orthorhombic InS, starting from the P21/c structure; PBE (remark: doubtful: it includes the strain energy of another functional's geometry); energy relative to the Pnnm structure 0.04 meV/atom
pyrite-type FeTe2; LDA; energy relative to the Pnnm structure 51.24 meV/atom